Computed values

1. bare TiN(100), reaction [C2H6N]* + WCl5 → Cl* + [C2H6N]WCl4* at a full inhibitor layer of bis(dimethylamino)dimethylsilane (bound by SiMe2(NMe2)2 → SiC4H12N* + C2H6N*; 1.1 per nm²), 1.78 nm² cell, gas at 10 Pa: transition-state theory on optB88-vdW//r2SCAN+rVV10 (remark: not checked against measurements; from a constrained structure, not a true saddle; its electronic state is in doubt; no saddle was found; with estimated vibrations) log10 of the reaction probability per surface collision at 400 °C 0.0